{"formula": "In2Sc2YN5", "sg": "R3m", "case": "+0.75% uniaxial strain along [1-100]", "xc": "SevenNet-l3i5+D3(BJ) (machine-learned potential)", "energy relative to the unstrained cell [meV/atom]": 0.587, "uniaxial stress, positive in tension [GPa]": 1.979}
{"formula": "B2NP", "sg": "Cm", "case": "+1.5% biaxial strain in the (001) plane, other dimensions held", "xc": "MACE-MPA-0 (machine-learned potential)", "energy relative to the unstrained cell [meV/atom]": 5.269, "mean in-plane stress, positive in tension [GPa]": 6.285}
{"formula": "SnZrMg4O8", "sg": "P2/m", "case": "+3% biaxial strain in the (001) plane", "xc": "MACE-MPA-0+D3(BJ) (machine-learned potential)", "energy relative to the unstrained cell [meV/atom]": 14.95, "mean in-plane stress, positive in tension [GPa]": 6.385}
{"formula": "Na5H7Se4O18", "sg": "P-1", "case": "+1.2% biaxial strain in the (010) plane", "xc": "r²SCAN", "energy relative to the unstrained cell [meV/atom]": 0.436, "mean in-plane stress, positive in tension [GPa]": 0.741}
{"formula": "octalithium plumbate (Li8PbO6)", "sg": "R-3", "case": "+6.75% shear strain between [1-100] and [0001]", "xc": "PBE", "energy relative to the unstrained cell [meV/atom]": 7.444, "shear stress [GPa]": 3.676}
{"formula": "NiCo7Si8", "sg": "R3", "case": "-0.75% biaxial strain in the (0001) plane", "xc": "PET-OMat-S (machine-learned potential)", "energy relative to the unstrained cell [meV/atom]": 1.724, "mean in-plane stress, positive in tension [GPa]": -3.297}
{"formula": "Si3GeSn2", "sg": "Imm2", "case": "+1% biaxial strain in the (001) plane", "xc": "GFN1-xTB (tight binding)", "energy relative to the unstrained cell [meV/atom]": 1.319, "mean in-plane stress, positive in tension [GPa]": 0.823}
{"formula": "ZnCd3Se2Te2", "sg": "P3m1", "case": "-4.5% uniaxial strain along [0001], other dimensions held", "xc": "PBE", "energy relative to the unstrained cell [meV/atom]": 15.35, "uniaxial stress, positive in tension [GPa]": -3.548}